DFT results

[r²SCAN] LuCuSb₂ (space group P4/nmm): mean atomic volume = 22 A^3/atom
[r2SCAN+rVV10] K₂NaAlBi₂ (space group Ibam): mean atomic volume = 34 A^3/atom